DFT results

Q: What does PBEsol give for Cs2OsO2F4 (space group C2/m) (remark: doubtful)?
A: The electron effective mass is 3.77 m_0.

Task: estimate the MACE-MPA-0 (machine-learned potential) result for Zr₃IrAu₂Zn₃ (space group P6̄2m).
Answer: bulk modulus B 117 GPa

Task: estimate the PBEsol result for KNa₂TlBr₃Cl (space group Pm).
Answer: formation energy from the elements -1.54 eV per atom

Q: What does PBEsol give for TiMoCo₂ (space group Cmmm)?
A: The bulk modulus B is 236 GPa.

Task: estimate the PBEsol result for Mg₂BeHg₃Se₃Te₃ (space group Cm).
Answer: softest optical mode frequency at q = 0 (negative if unstable) 26.03 cm⁻¹

Q: What does r2SCAN give for TiCuCoAl (space group F4̄3m) (remark: doubtful: a missing or small moment may come from starting with too little spin, or none)?
A: The ρ is 6.451 g cm⁻³, the average nearest-neighbor distance is 2.546 angstrom and the unit-cell edge length a is 5.879 angstrom.

Q: What does HSE06 give for AlB₄N₅ (space group I4̄m2) (-2.25% biaxial strain parallel to (001))?
A: The calculated band gap is 4.47 eV.

Task: estimate the r2SCAN result for Mg₂Cu₃Ge (space group R3̄m).
Answer: formation energy from the elements -0.18 eV per atom

Q: What does PET-OMAD-S (machine-learned potential) give for AlGaTe₅ (space group I4̄)?
A: The isotropic aggregate V_S is 1.910 km s⁻¹ and the Θ_D (elastic) is 200.3 K.

Q: What does r2SCAN give for Sc₂Rh₃Ge (space group R3̄m)?
A: The ρ is 8.065 g cm⁻³, the average nearest-neighbor distance is 2.582 angstrom, the unit-cell edge length a is 5.415 angstrom, the lattice parameter c is 11.46 angstrom and the average nearest-neighbor distance at the 16-coordinate Sc site is 3.070 angstrom.

Task: estimate the rVV10 result for Zr₃S₂Se₂Te₂ (space group P3m1).
Answer: bulk modulus B 33 GPa

Task: estimate the r2SCAN result for SnSi₆C (space group P3m1).
Answer: calculated band gap 0.00 eV

Q: What does HSE06 give for CaMg₂Sb₂O₈ (space group P3̄)?
A: The electron effective mass is 0.46 m_0.

Q: What does r2SCAN give for Ca₂AgAuO₄ (space group C2/m) (remark: doubtful)?
A: The directionally averaged hole effective mass (harmonic mean) is 0.820 m_0.

Q: What does r2SCANh give for LuAlO₃ (space group R3̄c) (using the LaAlO₃ cell parameters)?
A: The calculated band gap is 6.10 eV.

Q: What does r2SCAN give for BaCa8As5P (space group P1)?
A: The mean atomic volume is 29.7 Å³/atom.

Q: What does PBEsol+DMFT give for CaPd₃Au₂ (space group P6/mmm)?
A: The long-time d-shell moment in the paramagnet (maximum over sites) is 0.030 μB, the largest instantaneous d-electron local moment is 0.592 μB and the effective mass enhancement is 1.037.

Task: estimate the AM05 result for Zr2TiCu (space group P4/mmm).
Answer: DOS within ~0.2 eV of E_F 0.791 states/eV per atom and mean Fermi velocity ⟨v_F⟩ 3.038 10⁵ m/s

Q: What does r2SCAN give for Zr₂Si₃ (space group Fdd2)?
A: The mean atomic volume is 16.5 Å³/atom.

Q: What does PET-OMAD-S+D3(BJ) (machine-learned potential) give for MgAl2O4 (space group Imma)?
A: The average κ_L at room temperature is 49.16 W/(m·K) and the average κ_L at room temperature (isotopically pure) is 50.17 W/(m·K).
As measured, MgAl2O4 (spinel, Fd-3m) has a thermal conductivity of 15.1 W/(m K) (ceramic).

Task: estimate the PBEsol result for CsRb₂NaF₄ (space group Imm2) (remark: without LO-TO splitting).
Answer: highest Γ-point phonon frequency 310 cm⁻¹

Q: What does LDA give for PbSi₅ (space group C2/m) (+1.2% biaxial strain parallel to (001))?
A: The mean atomic volume is 23.0 Å³/atom.

Q: What does r2SCAN give for Co₂AgAl (space group P3m1) (+2% [11̄00] uniaxial strain, lateral dimensions fixed) (remark: without LO-TO splitting)?
A: The highest Γ-point phonon frequency is 319 cm⁻¹.

Task: estimate the PBEsol+SOC result for Ta₂Mn₃Si (space group R3̄m).
Answer: magnetization M 0.49 μB per atom

Q: What does LDA give for MgSeO₄ (space group I4̄) (+0.75% biaxial strain parallel to (001))?
A: The calculated minimum direct band gap is 4.162 eV.

Q: What does r2SCAN give for ZrCo₂Si₂ (space group I4/mmm)?
A: The DOS within ~0.2 eV of E_F is 0.433 states/eV per atom, the intraband plasma frequency ω_p (isotropic average) is 4.442 eV, the Drude plasma frequency for light polarized in the basal plane is 3.738 eV, the c-axis unscreened plasma energy is 5.590 eV, the direction-averaged ρλ is 12.82 10⁻¹⁶ Ω m² and the basal-plane ρλ is 16.79 10⁻¹⁶ Ω m².

Q: What does r2SCAN give for PbSi₃Ge₄ (space group P3m1) (remark: doubtful; metallic, and in good metals electrons carry most of the heat; the lattice part leaves out scattering by electrons, so may be too high)?
A: The c-axis lattice thermal conductivity at room temperature is 4.570 W/(m·K).

Q: What does SCAN+rVV10 give for TiTe (space group Pnma)?
A: The DOS within ~0.2 eV of E_F is 0.660 states/eV per atom.

Task: estimate the PBEsol result for KNaYScS₄ (space group P2/m).
Answer: formation energy from the elements -1.83 eV per atom

Q: What does PBEsol0+SOC give for Cd4HgSe5 (space group R3m) (at 4 GPa)?
A: The calculated minimum direct band gap is 1.521 eV.

Q: What does LDA give for AgInSn (space group P4₂/mmc)?
A: The DOS within ~0.2 eV of E_F is 0.355 states/eV per atom.

Task: estimate the PBEsol result for cadmoselite (CdSe) (+1.5% axial strain in the [112̄0] direction).
Answer: calculated minimum direct band gap 0.505 eV
Measurements on unstrained CdSe (hexagonal, P63mc) find a band gap of 1.8 eV.